{"compound": "layered h-AlN (constrained flat) with 8.33% B on the cation sublattice and the dopants successively filling adjacent c-planes", "system": "stress-free, Al44B4N48 cell", "method": "r²SCAN+rVV10", "remark": "not checked against measurements", "E − E_wz [meV per formula unit]": 289.1}
{"compound": "single Os atom adsorbed on a suspended 2H-MoTe2 monolayer", "method": "r²SCAN+rVV10+SOC", "remark": "the same atoms are lower as another defect; such values missed their lab check", "E(+1/0) - E_VBM [eV]": -0.11, "donor ionization energy (+1/0) [eV]": 1.15, "vacuum-aligned ε(+1/0) [eV]": -5.06, "acceptor ionization energy (0/-1) [eV]": 0.96, "E_CBM - E(0/-1) [eV]": 0.08, "vacuum-aligned ε(0/-1) [eV]": -3.99}
{"compound": "CCH2CH2CCCHCHC(ads) → CCH2CH2C(ads) + CCHCHC(ads) on Ir(111)", "method": "rev-vdW-DF2", "C–C distance at the transition state (breaking bond) [Å]": 1.94, "absolute value of the transition-state imaginary frequency, frozen slab [cm^-1]": 584, "net atomic Bader charges summed over the adsorbate in the transition state [e]": -0.97, "ΔZPE‡ (forward) [eV]": -0.10}
{"compound": "low-density a-InGaZnO4 (ρ = 5.24 g/cm³)", "system": "O atom (bonded to 2 Ga and 1 Zn; 3.96 Å from the defect) at interstitial H (charge -1; as a hydroxyl; nearest metals Zn at 2.5 Å, In at 2.5 Å, In at 2.6 Å, Zn at 2.6 Å and In at 3.6 Å)", "method": "r2SCAN", "remark": "such values missed their lab check; a learned potential made the glass; metals trap two of the electrons, and in HSE06 such forms are almost never as stable as charge +1; includes a lasting rearrangement of the glass", "¹⁷O quadrupolar coupling constant C_Q [MHz]": 5.52, "EFG asymmetry parameter η": 0.48}
{"compound": "diamond (111) slab with every top-layer C capped by a single H", "system": "gain peak (mostly the bend of CH bonded to three C) in the infrared difference spectrum (after less before, reacting groups only, field normal to the surface, 20 cm-1 line width) of the step C-H* + MoO2Cl2 → C-MoO2Cl* + HCl, 0.9 nm² cell", "method": "r²SCAN+rVV10", "remark": "not checked against measurements; the product may have lower forms", "gain in integrated IR intensity per cell, taken as that of one line of matching height [km/mol]": 1.3}
{"compound": "CuAu-I ordered In0.5Ga0.5As", "space_group": "No. 115", "system": "complex of H at an interstitial site and H at an interstitial site (H_i–H_i), an ordered alloy, in its lowest form at each charge", "method": "r2SCAN", "remark": "not checked against measurements", "defect relaxation volume for q = 0 [Å3]": 6.3, "slope of the defect formation energy versus biaxial strain in the (001) plane (tensile positive) for charge state 0 [meV/%]": -23, "strain coefficient of the formation energy under uniaxial tensile stress along [100] of the tetragonal cell, charge 0 [meV/%]": -11}
{"compound": "Al(MeCp)(CH3) adsorbed on Al/Sc-terminated Al3Sc(111)", "method": "r²SCAN+rVV10//rev-vdW-DF2", "remark": "the same calculation in rev-vdW-DF2 missed its lab check", "formation energy referenced to solid Al and gas-phase CH4 and H2 [eV]": 6.65}
{"compound": "MoOF4* + H* → MoOF3* + HF* step on the (110) surface of Mo", "method": "harmonic transition-state theory on rev-vdW-DF2", "remark": "this method missed its lab check on barriers; the saddle is only one stage's, and another may be higher; DFT didn't follow the whole path", "log10(k_f/s⁻¹) at 200 °C, per site at unit coverages": -2.3, "log10(k_f/s⁻¹) at 300 °C, per site at unit coverages": 0.4, "log10(k_f/s⁻¹) at 400 °C, per site at unit coverages": 2.3, "log₁₀(k_−1/s⁻¹), reverse step, per site with θ = 1 for each reacting adsorbate, T = 300 °C": 8.4}
{"compound": "In-Ga-Zn oxide (amorphous, 2:1:2 metal atomic ratio)", "system": "In atom (neighbours O at 2.11, 2.16, 2.16, 2.33 and 2.37 Å; H at 1.81 Å; nearest metal Zn at 3.00 Å; 1.81 Å from the defect) at interstitial H (charge -1; as H on metal; nearest metals In at 1.8 Å, In at 2.0 Å, In at 3.0 Å, Ga at 3.0 Å and Zn at 3.2 Å)", "method": "LAK on r²SCAN geometries", "remark": "such values missed their lab check, which had only other elements; a learned potential made the glass; usually not the lowest form at this charge", "¹¹⁵In quadrupolar coupling constant C_Q [MHz]": 334, "EFG asymmetry parameter η": 0.86}
{"compound": "SiO2-covered Si(001) (model #2)", "system": "O atom (bonded to 2 Si at 1.63 to 1.66 Å with an angle of 141°; 2.9 Å from the defect's centre; 0.7 Å into the Si from the interface) at interstitial H (charge 0; spin moment 1 μB; 0.1 Å into the Si from the interface) in a stack", "method": "PBEsol ΔSCF on HSE06 geometries", "remark": "atoms' shifts narrowly missed their lab check; one small model of the interface", "O 1s initial-state shift referenced to the same atom without the defect [eV]": 0.04, "final-state relaxation contribution to the O 1s BE shift vs. the same atom with no defect [eV]": -0.02}
{"compound": "dissociative electron attachment to gas-phase PbBr producing Pb⁻ and Br", "method": "B2GP-PLYP-D3(BJ)//ωB97X-D3(BJ)", "remark": "not checked against measurements", "thermochemical threshold at 0 K [eV]": 2.44}
{"compound": "Ni2Si", "space_group": "No. 62", "system": "unsupported nanowire of diameter 0.64 nm with its axis along [001], made, 21 atoms per repeat, as Ni14Si7", "method": "r2SCAN", "remark": "this method missed its lab check on elements' work functions; counted from a Fermi level inside its gap", "work function Φ [eV]": 4.67}